First-principles data

We ran binary-encounter-Bethe (BEB) theory on Hartree-Fock orbitals with an ωB97M-V threshold on gaseous GaH(OtBu) (name: (tert-butoxo)hydridogallium) (remark: not checked against measurements) and found that its ⟨σ_ion v⟩ for Maxwellian electrons at kT_e = 2 eV is 4.3e-16 m³/s, its ⟨σ_ion v⟩ for Maxwellian electrons at kT_e = 3 eV is 3e-15 m³/s, its ⟨σ_ion v⟩ for Maxwellian electrons at kT_e = 5 eV is 1.9e-14 m³/s and its ⟨σ_ion v⟩ for Maxwellian electrons at kT_e = 10 eV is 9.9e-14 m³/s.
We ran binary-encounter-Bethe (BEB) theory on Hartree-Fock orbitals with an ωB97M-V threshold on gaseous Ti(SH)2 (name: bis(sulfanyl)titanium) (remark: not checked against measurements; Hartree-Fock's electronic state may differ from DFT's) and found that its ⟨σ_ion v⟩ for Maxwellian electrons at kT_e = 2 eV is 6.7e-16 m³/s, its ⟨σ_ion v⟩ for Maxwellian electrons at kT_e = 3 eV is 4.5e-15 m³/s, its ⟨σ_ion v⟩ for Maxwellian electrons at kT_e = 5 eV is 2.4e-14 m³/s and its ⟨σ_ion v⟩ for Maxwellian electrons at kT_e = 10 eV is 1.1e-13 m³/s.
When gaseous TiPhCl3 (name: trichloro(phenyl)titanium) is calculated with binary-encounter-Bethe (BEB) theory on Hartree-Fock orbitals with an ωB97M-V threshold (remark: not checked against measurements; Hartree-Fock's electronic state may differ from DFT's), the ⟨σ_ion v⟩ for Maxwellian electrons at kT_e = 2 eV is 5.2e-16 m³/s, the ⟨σ_ion v⟩ for Maxwellian electrons at kT_e = 3 eV is 4.3e-15 m³/s, the ⟨σ_ion v⟩ for Maxwellian electrons at kT_e = 5 eV is 3e-14 m³/s and the ⟨σ_ion v⟩ for Maxwellian electrons at kT_e = 10 eV is 1.6e-13 m³/s.
When gaseous Ta(vinyl)F4 (name: tetrafluoro(vinyl)tantalum) is calculated with binary-encounter-Bethe (BEB) theory on Hartree-Fock orbitals with an ωB97M-V threshold (remark: not checked against measurements; Hartree-Fock's electronic state may differ from DFT's), the ⟨σ_ion v⟩ for Maxwellian electrons at kT_e = 2 eV is 8.6e-17 m³/s, the ⟨σ_ion v⟩ for Maxwellian electrons at kT_e = 3 eV is 8.9e-16 m³/s, the ⟨σ_ion v⟩ for Maxwellian electrons at kT_e = 5 eV is 7.6e-15 m³/s and the ⟨σ_ion v⟩ for Maxwellian electrons at kT_e = 10 eV is 5.2e-14 m³/s.